{"formula": "amorphous indium-zinc oxide (2:1 In:Zn)", "case": "In atom (bonded to 6 O at 2.07 to 2.33 Å), pristine, quenched model 6", "xc": "HSE06 on r2SCAN geometries", "remark": "such values missed their lab check, which had only other elements; a learned potential made the glass", "¹¹⁵In quadrupolar coupling constant C_Q [MHz]": 181}
{"formula": "amorphous In-Ga-Zn oxide (In:Ga:Zn = 3:1:1)", "case": "In atom (bonded to 5 O; 3.63 Å from the defect) at interstitial H (charge +1; as a hydroxyl; nearest metals Ga at 2.4 Å, In at 2.6 Å, Ga at 2.6 Å, In at 2.9 Å and In at 2.9 Å)", "xc": "LAK on r2SCAN geometries", "remark": "such values missed their lab check, which had only other elements; a learned potential made the glass", "¹¹⁵In quadrupolar coupling constant C_Q [MHz]": 145}
{"formula": "amorphous indium-gallium oxide (3:1 In:Ga)", "case": "In atom (bonded to 5 O; 3.48 Å from the defect) at interstitial H (charge -1; as a hydroxyl; nearest metals In at 2.4 Å, In at 2.6 Å, In at 2.8 Å, In at 2.8 Å and In at 3.5 Å)", "xc": "LAK on r2SCAN geometries", "remark": "such values missed their lab check, which had only other elements; a learned potential made the glass; it may ionize in a larger cell; metals trap two of the electrons, and in HSE06 such forms are almost never as stable as charge +1; includes a lasting rearrangement of the glass", "¹¹⁵In quadrupolar coupling constant C_Q [MHz]": 231}
{"formula": "amorphous In-Ga-Zn-O (In:Ga:Zn = 5:1:3)", "case": "In atom (bonded to 6 O at 2.16 to 2.23 Å), pristine, quenched model 5", "xc": "r2SCAN meta-GGA", "remark": "such values missed their lab check, which had only other elements; a learned potential made the glass", "¹¹⁵In quadrupolar coupling constant C_Q [MHz]": 114, "EFG asymmetry parameter η": 0.49}
{"formula": "amorphous In-Zn oxide (In:Zn = 1:2)", "case": "In atom (bonded to 6 O at 2.08 to 2.31 Å), defect-free, quenched sample 5", "xc": "HSE06 on r2SCAN geometries", "remark": "such values missed their lab check, which had only other elements; a learned potential made the glass", "¹¹⁵In quadrupolar coupling constant C_Q [MHz]": 205}
{"formula": "amorphous indium-gallium oxide (2:1 In:Ga)", "case": "In atom (bonded to 5 O; to 6 O without the defect; 2.65 Å from the defect) at an O vacancy (charge +2; the missing O was bonded to 2 In and 1 Ga; nearest metals Ga at 2.6 Å, In at 2.6 Å, In at 2.8 Å, In at 3.2 Å and In at 3.4 Å)", "xc": "r2SCAN meta-GGA", "remark": "such values missed their lab check, which had only other elements; a learned potential made the glass; includes a lasting rearrangement of the glass", "¹¹⁵In quadrupolar coupling constant C_Q [MHz]": 265, "EFG asymmetry parameter η": 0.67}
{"formula": "amorphous indium-zinc oxide (1:1 In:Zn)", "case": "In atom (with a share of the trapped electrons; neighbours O at 2.08, 2.18 and 2.22 Å; nearest metal Zn at 2.97 Å; 5.04 Å from the defect) at an O vacancy holding one H (charge -1; as H on metal; the missing O was bonded to 1 In and 2 Zn; nearest metals Zn at 1.7 Å, Zn at 1.9 Å, In at 2.1 Å, Zn at 3.3 Å and Zn at 3.5 Å)", "xc": "HSE06 on r2SCAN geometries", "remark": "such values missed their lab check, which had only other elements; a learned potential made the glass; it may ionize in a larger cell; metals trap two of the electrons, and in HSE06 such forms are almost never as stable as charge +1; the sign means little, as η is near 1", "¹¹⁵In quadrupolar coupling constant C_Q [MHz]": 292, "EFG asymmetry parameter η": 0.98}
{"formula": "amorphous In-Ga-Zn-O (In:Ga:Zn = 10:1:1)", "case": "In atom (bonded to 5 O; 3.95 Å from the defect) (the lower in coupling of 2 such) at an O vacancy (charge +2; the missing O was bonded to 4 In; nearest metals In at 2.1 Å, In at 2.4 Å, In at 2.4 Å, In at 2.7 Å and In at 3.6 Å)", "xc": "r2SCAN meta-GGA", "remark": "such values missed their lab check, which had only other elements; a learned potential made the glass", "¹¹⁵In quadrupolar coupling constant C_Q [MHz]": -227, "EFG asymmetry parameter η": 0.41}
{"formula": "In2O3 in the amorphous state", "case": "In atom (bonded to 5 O; to 4 O without the defect; 3.25 Å from the defect) at an O vacancy holding one H (charge -1; as H on metal; the missing O was bonded to 3 In; nearest metals In at 1.7 Å, In at 1.9 Å, In at 2.2 Å, In at 3.3 Å and In at 3.7 Å)", "xc": "LAK on r2SCAN geometries", "remark": "such values missed their lab check, which had only other elements; a learned potential made the glass; the structure isn't a minimum in HSE06; it may ionize in a larger cell; metals trap two of the electrons, and in HSE06 such forms are almost never as stable as charge +1", "¹¹⁵In quadrupolar coupling constant C_Q [MHz]": -163}
{"formula": "amorphous In-Ga-Zn-O (In:Ga:Zn = 3:2:1)", "case": "In atom (bonded to 6 O and 1 H; to 6 O without the defect; 2.37 Å from the defect) at an O vacancy holding one H (charge -1; as H on metal; the missing O was bonded to 2 In and 1 Ga; nearest metals Ga at 1.7 Å, In at 1.8 Å, In at 2.2 Å, Ga at 3.1 Å and Ga at 3.4 Å)", "xc": "r2SCAN meta-GGA", "remark": "such values missed their lab check, which had only other elements; a learned potential made the glass; it may ionize in a larger cell; metals trap two of the electrons, and in HSE06 such forms are almost never as stable as charge +1", "¹¹⁵In quadrupolar coupling constant C_Q [MHz]": -299, "EFG asymmetry parameter η": 0.82}
{"formula": "amorphous In-Ga-Zn-O (In:Ga:Zn = 2:3:1)", "case": "In atom (bonded to 5 O; 2.59 Å from the defect) at interstitial H (charge -1; as a hydroxyl; nearest metals In at 2.6 Å, Ga at 2.6 Å, In at 2.7 Å, Ga at 2.8 Å and In at 2.8 Å)", "xc": "HSE06 on r2SCAN geometries", "remark": "such values missed their lab check, which had only other elements; a learned potential made the glass; metals trap two of the electrons, and in HSE06 such forms are almost never as stable as charge +1; includes a lasting rearrangement of the glass", "¹¹⁵In quadrupolar coupling constant C_Q [MHz]": 401}
{"formula": "amorphous In-Ga-Zn-O (In:Ga:Zn = 4:1:1)", "case": "In atom (bonded to 6 O at 2.07 to 2.49 Å), pristine, quenched model 7", "xc": "HSE06 on r2SCAN geometries", "remark": "such values missed their lab check, which had only other elements; a learned potential made the glass", "¹¹⁵In quadrupolar coupling constant C_Q [MHz]": 229}
{"formula": "amorphous In-Ga oxide (In:Ga = 1:2)", "case": "In atom (bonded to 6 O; to 5 O without the defect; 2.85 Å from the defect) at an O vacancy (charge +2; the missing O was bonded to 3 In and 1 Ga; nearest metals In at 2.3 Å, In at 2.3 Å, Ga at 2.5 Å, In at 2.9 Å and Ga at 3.6 Å)", "xc": "r2SCAN meta-GGA", "remark": "such values missed their lab check, which had only other elements; a learned potential made the glass; includes a lasting rearrangement of the glass", "¹¹⁵In quadrupolar coupling constant C_Q [MHz]": 226, "EFG asymmetry parameter η": 0.41}
{"formula": "amorphous In-Ga-Zn-O (In:Ga:Zn = 1:2:1)", "case": "In atom (bonded to 6 O; to 5 O without the defect; 2.51 Å from the defect) at interstitial H (charge -1; as a hydroxyl; nearest metals Ga at 2.3 Å, Ga at 2.4 Å, In at 2.5 Å, Ga at 2.6 Å and In at 2.9 Å)", "xc": "LAK on r2SCAN geometries", "remark": "such values missed their lab check, which had only other elements; a learned potential made the glass; metals trap two of the electrons, and in HSE06 such forms are almost never as stable as charge +1; includes a lasting rearrangement of the glass", "¹¹⁵In quadrupolar coupling constant C_Q [MHz]": 228}
{"formula": "amorphous indium-zinc oxide (5:1 In:Zn)", "case": "In atom (bonded to 6 O; 3.98 Å from the defect) at an O vacancy (charge +2; the missing O was bonded to 3 In; nearest metals In at 2.3 Å, In at 2.5 Å, In at 3.2 Å, In at 3.6 Å and In at 3.7 Å)", "xc": "HSE06 on r2SCAN geometries", "remark": "such values missed their lab check, which had only other elements; a learned potential made the glass; includes a lasting rearrangement of the glass; the sign means little, as η is near 1", "¹¹⁵In quadrupolar coupling constant C_Q [MHz]": 68}
{"formula": "amorphous In-Ga-Zn-O (In:Ga:Zn = 1:1:4)", "case": "In atom (bonded to 5 O; to 4 O without the defect; 3.39 Å from the defect) at an O vacancy (charge +2; the missing O was bonded to 1 In and 2 Zn; nearest metals Zn at 1.9 Å, Zn at 2.2 Å, Zn at 2.6 Å, In at 3.0 Å and In at 3.4 Å)", "xc": "LAK on r2SCAN geometries", "remark": "such values missed their lab check, which had only other elements; a learned potential made the glass", "¹¹⁵In quadrupolar coupling constant C_Q [MHz]": 263}
{"formula": "amorphous In-Ga-Zn-O (In:Ga:Zn = 2:1:2)", "case": "In atom (neighbours O at 2.09, 2.10, 2.14, 2.16 and 2.18 Å; nearest metal Zn at 2.96 Å; 2.33 Å from the defect) at an O vacancy (charge +2; the missing O was bonded to 3 In; nearest metals In at 2.3 Å, In at 2.4 Å, In at 2.5 Å, Zn at 3.2 Å and In at 3.4 Å)", "xc": "HSE06 on r2SCAN geometries", "remark": "such values missed their lab check, which had only other elements; a learned potential made the glass; includes a lasting rearrangement of the glass; the sign means little, as η is near 1", "¹¹⁵In quadrupolar coupling constant C_Q [MHz]": 280, "EFG asymmetry parameter η": 0.92}
{"formula": "amorphous In-Ga-Zn-O (In:Ga:Zn = 2:1:3)", "case": "In atom (bonded to 4 O at 2.01 to 2.14 Å), pristine, quenched model 6", "xc": "HSE06 on r2SCAN geometries", "remark": "such values missed their lab check, which had only other elements; a learned potential made the glass", "¹¹⁵In quadrupolar coupling constant C_Q [MHz]": 368}
{"formula": "amorphous In-Ga-Zn-O (In:Ga:Zn = 5:1:6)", "case": "In atom (bonded to 5 O; to 6 O without the defect; 2.54 Å from the defect) at an O vacancy holding one H (charge +1; as H on metal; the missing O was bonded to 3 In; nearest metals In at 2.1 Å, In at 2.3 Å, In at 2.5 Å, Zn at 3.4 Å and In at 3.5 Å)", "xc": "LAK on r2SCAN geometries", "remark": "such values missed their lab check, which had only other elements; a learned potential made the glass", "¹¹⁵In quadrupolar coupling constant C_Q [MHz]": 302}
{"formula": "amorphous In-Ga-Zn-O (In:Ga:Zn = 2:1:1)", "case": "In atom (bonded to 5 O; 3.91 Å from the defect) at an O vacancy holding two H (charge +2; as one H on metal and a hydroxyl; the missing O was bonded to 1 In, 2 Ga and 1 Zn; nearest metals Ga at 1.7 Å, Zn at 2.0 Å, In at 2.2 Å, Ga at 2.9 Å and In at 3.8 Å)", "xc": "HSE06 on r2SCAN geometries", "remark": "such values missed their lab check, which had only other elements; a learned potential made the glass", "¹¹⁵In quadrupolar coupling constant C_Q [MHz]": -221}